| formula | symmetry | system | functional | CBM effective mass [m0] | lab value |
|---|---|---|---|---|---|
| trigonal MgGe2ZrO5 | P3m1 | biaxially strained by +1.5% in the (0001) plane | optB88-vdW | 0.84 | - |
| trigonal TiO2 | P3121 | ε_[11-20] = +1%, uniaxial | PBE+U | 1.44 | unstrained TiO2 (anatase, I41/amd): electron mass 1 m_e (approximate) |
| orthorhombic Li2Si2O5 | Ccc2 | - | PW91 | 0.56 | - |
| trigonal HfSnSe4 | P-3m1 | +1.6% biaxial (0001) strain at constant perpendicular cell length | optB88-vdW | 0.40 | - |